[HSE06] bismuth copper indium telluride (BiCu2In3Te4) (I-4m2): magnetization M = 0.00 μ_B/atom
[r2SCAN] LiCON (Pca21): magnetization M = 0.00 μ_B/atom
[r2SCAN] Zr2Fe12Si5 (C2): magnetization M = 1.36 μ_B/atom
[PBE] sodium copper telluride (NaCuTe) (F-43m): magnetization M = 0.00 μ_B/atom